Computed values

r2SCAN+D3(BJ) run on Sb3Se2 [R-3m], S substituting for Se, 1 in 14 finished: density of states within about 0.4 eV of the Fermi level = 0.490 states/eV per atom
optB86b-vdW run on LaIrCoSi2 [I-4m2] finished: density of states within about 0.4 eV of the Fermi level = 0.596 states/eV per atom
DFT-PBEsol run on K2IrF6 [P-3m1], neutral He interstitial, 27-atom cell finished: density of states within about 0.4 eV of the Fermi level = 0.545 states/eV per atom, spin polarisation near the Fermi level = -59.14 %, net spin moment of the cell = 3 μB, largest spin moment on one atom = 0.580 μB
hybrid DFT (HSE06) run on AgInSe2 [R-3m], Zn substituting for In, 25% Zn finished: density of states within about 0.4 eV of the Fermi level = 0.280 states/eV per atom
HSE12s run on AuTi6As2 [P31m], neutral interstitial carbon atom, 27-atom simulation cell finished: density of states within about 0.4 eV of the Fermi level = 0.451 states/eV per atom
DFT (LDA) run on Mg2Rh2Si [P4/mbm] finished: density of states within about 0.4 eV of the Fermi level = 0.410 states/eV per atom
HSE12s run on Ir2ErSi2 [I4/mmm] (remark: doubtful) finished: density of states within about 0.4 eV of the Fermi level = 0.232 states/eV per atom
GAM run on FeNb2B2 [P4/mbm], neutral boron self-interstitial, 30-atom simulation cell finished: density of states within about 0.4 eV of the Fermi level = 0.392 states/eV per atom, spin polarisation near the Fermi level = 1.93 %, net spin moment of the cell = 11.92 μB, largest spin moment on one atom = 2.309 μB